Calculated properties

amorphous oxide with a metal composition of In:Ga:Zn = 1:1:4, Zn atom (bonded to 4 O; 3.89 Å from the defect) at interstitial H (charge +1; as a hydroxyl; nearest metals Zn at 2.3 Å, Zn at 2.4 Å, Zn at 2.4 Å, In at 2.5 Å and Zn at 2.6 Å) by r2SCAN (remark: not checked against measurements; a learned potential made the glass; includes a lasting rearrangement of the glass; without the cell's charged background, about 0.2 eV higher per unit of positive charge; with the core hole its sign may differ) => initial-state zinc 1s core-electron binding energy minus its mean value in the film without defects 0.34 eV, Zn 1s binding energy shift in the initial-state approximation, relative to the same atom without the defect 0.06 eV
amorphous oxide with a metal composition of In:Ga:Zn = 2:1:1, O atom (of a hydroxyl; neighbours Ga at 1.89 Å (which has 4 O), Zn at 2.04 Å (5 O); H at 1.005 Å; 1.0 Å from the defect) at interstitial H (charge +1; as a hydroxyl; nearest metals Zn at 2.3 Å, Ga at 2.4 Å, Zn at 2.9 Å, Zn at 3.0 Å and In at 3.0 Å) by HSE06 ΔSCF on r2SCAN geometries (remark: a learned potential made the glass; the structure isn't a minimum in HSE06; without the cell's charged background, about 0.2 eV higher per unit of positive charge) => oxygen 1s core-level binding energy minus its mean value in the film without defects 1.27 eV
Si2H6* dissociation to 2 SiH3* on Mo(110) pre-covered with 3.6 Br atoms/nm², surface cell area 1.12 nm² by optB88-vdW//rev-vdW-DF2 (remark: the same calculation in rev-vdW-DF2 missed its lab check on clean surfaces' barriers; only an estimate, as no saddle converged; further bonds break past the saddle; the top lies below the separated reactants or products) => apparent activation energy relative to the gas-phase reactant -1.90 eV
W(110) (clean surface), reaction Hf(NMe2)4 → Hf(NMe2)3* + NMe2* (Hf(NMe2)4 = tetrakis(dimethylamido)hafnium) at a full inhibitor layer of iodoethane (bound by EtI → C2H4* + I* + ½ H2; 2.7 per nm²), lateral cell area 1.48 nm², under 10 Pa of gas by transition-state theory on r2SCAN+rVV10 (remark: not checked against measurements; from a constrained structure, not a true saddle; the inhibitors move aside, over an unknown barrier; the top may be a constrained point on the way into the layer; with estimated vibrations) => log10 of the prefactor of the reaction from the adsorbed state in s⁻¹ at 250 °C 8.2, base-10 logarithm of the unimolecular rate constant from the adsorbed state in s⁻¹ at 250 °C 1.0